DFT results

compound & symmetry & case & method & remark & result & experimental value \\
\hline
CdAu$_{2}$Sn & Fm$\bar{3}$m, no. 225 & - & HSE06 & - & density of states within about 0.2 eV of the Fermi level 0.379 states/eV per atom; mean Fermi velocity 12.42 10⁵ m/s; elastic constant C11 80.72 GPa; elastic constant C12 84.11 GPa; elastic constant C44 -0.63 GPa & - \\
ordered Hf$_{0.5}$Ti$_{0.5}$SeTe & Pm, no. 6 & - & vdW-DF-C09 & - & density of states within about 0.2 eV of the Fermi level 0.318 states/eV per atom & - \\
Sc$_{2}$GeTe$_{4}$ & R$\bar{3}$m, no. 166 & - & HSE06+D3(BJ) & - & density of states within about 0.2 eV of the Fermi level 0.521 states/eV per atom & - \\
Sc$_{3}$Ir$_{2}$Ag & Cmmm, no. 65 & - & r²SCAN-L & - & density of states within about 0.2 eV of the Fermi level 0.521 states/eV per atom & - \\
ordered Sr$_{0.5}$Ca$_{0.5}$Mg$_{2}$SiSn & Amm2, no. 38 & on the lattice of SrCaMg4Ga2Sn2 & GGA-PBEsol & - & density of states within about 0.2 eV of the Fermi level 0.406 states/eV per atom & - \\
BaAl$_{2}$Sn$_{3}$ & P6/mmm, no. 191 & on the lattice of BaGa2Sn3 & TM & doubtful & density of states within about 0.2 eV of the Fermi level 0.481 states/eV per atom & - \\
B2 CoFe & Pm$\bar{3}$m, no. 221 & -3% biaxial strain in the (111) plane & LAK & - & density of states within about 0.2 eV of the Fermi level 0.318 states/eV per atom; mean Fermi velocity 6.769 10⁵ m/s; spin polarisation near the Fermi level -25.42 %; largest spin moment on one atom 3.044 μB & unstrained CoFe (Pm-3m): ordered moment = 2.8 μB (for Fe, ordered alloy, approximate, neutron diffraction and magnetization) \\
RhPdO$_{2}$ delafossite & - & -3% uniaxial strain along [11-20], other dimensions held & rev-vdW-DF2 & - & density of states within about 0.2 eV of the Fermi level 0.161 states/eV per atom; mean Fermi velocity 5.417 10⁵ m/s & - \\
Ir$_{5}$Pt & P4/mmm, no. 123 & - & TASK & - & density of states within about 0.2 eV of the Fermi level 0.953 states/eV per atom & - \\
Ni2Co3Pd & P-6m2 & -0.5% biaxial strain in the (11-20) plane & HISS & doubtful: the run may have ended in a false, metastable or unconverged electronic or spin state & density of states within about 0.2 eV of the Fermi level 0.265 states/eV per atom; spin polarisation near the Fermi level -11.65 %; largest spin moment on one atom 2.255 μB; energy relative to the unstrained cell -100.1 meV/atom; mean in-plane stress, positive in tension 2.282 GPa & - \\
MgSnSbBi & R3m, no. 160 & - & PBEsol+SOC & - & density of states within about 0.2 eV of the Fermi level 0.248 states/eV per atom; mean Fermi velocity 3.855 10⁵ m/s & - \\
Sc$_{3}$SiTe$_{2}$ & Immm, no. 71 & - & r²SCAN & - & density of states within about 0.2 eV of the Fermi level 0.398 states/eV per atom & - \\